{"compound": "OH-terminated amorphous SiO₂ (4.1 OH nm⁻²)", "system": "reaction [C2H2O2]H* + RuO4 → [C2H2O2]ORuO2(OH)* at a full inhibitor layer of acetic acid (bound by AcOH + OH* → C2H3O2* + H2O; 3.4 per nm²), 1.45 nm² cell, gas at 10 Pa", "method": "transition-state theory on r²SCAN+rVV10", "remark": "not checked against measurements; one patch of a glass that a learned potential made; the slab has a lower form; with estimated vibrations", "Arrhenius parameter Ea for the rate constant from the adsorbed state at 250 °C [eV]": 1.26, "log10 of the forward prefactor in s⁻¹ at 250 °C, with the adsorbed state as the initial state": 11.3, "log10 of the rate constant from the adsorbed state in s⁻¹ at 250 °C": -0.9, "log10(k_−1/s⁻¹) for the reverse step at 250 °C": -5.8, "decadic logarithm of the reaction probability per incident molecule at 250 °C": -11.6}